DFT results

1. Ga4O3(BO3)2 in C2/m: HSE06 hybrid DFT calculated smallest direct gap 5.32 eV, calculated E_g (with SOC) 5.32 eV; vs observed: band gap 4.46 eV (powder, sol-gel synthesis), band gap 4.46 eV (powder, hydrothermal synthesis)
2. Cu2AlF6 in Pnnm: r2SCAN meta-GGA saturation magnetization 0.11 T
3. Cs2BiPuO6 in Fm-3m: r2SCAN meta-GGA volume 17.2 Å³/atom
4. Ti20Ge9Sb3 in Pm: r2SCAN meta-GGA volume 16.7 Å³/atom
5. CdScNpO6 in P-31c: r2SCAN meta-GGA cadmium electric field gradient (V_zz) 1.94 ×10²¹ V/m², EFG asymmetry parameter η at the Cd site 0.00, scandium electric field gradient (V_zz) 2.85 ×10²¹ V/m², EFG asymmetry parameter η at the Sc site 0.00, modulus of the scandium nuclear quadrupole coupling e²Qq/h 15.2 MHz, maximum scandium nuclear quadrupole resonance (NQR) frequency 3.25 MHz
6. GdAg2CrO4 in P-3m1: r2SCAN+U 3d orbital population per Cr atom (occupied states) 4.0, centroid of the occupied Cr 3d PDOS (E_VBM = 0) -2.31 eV, 2p orbital population per O atom (occupied states) 5.0, centroid of the occupied O 2p PDOS (E_VBM = 0) -3.18 eV
7. KUS2 in R-3m: r2SCAN+rVV10 potassium electric field gradient (V_zz) -1.62 ×10²¹ V/m², EFG asymmetry parameter η at the K site 0.00, modulus of the potassium nuclear quadrupole coupling e²Qq/h 2.36 MHz, maximum potassium nuclear quadrupole resonance (NQR) frequency 1.18 MHz, sulfur electric field gradient (V_zz) -0.04 ×10²¹ V/m², EFG asymmetry parameter η at the S site 0.00
8. MnTi2S6 in P-3m1: HSE06 hybrid DFT calculated E_gap 0.58 eV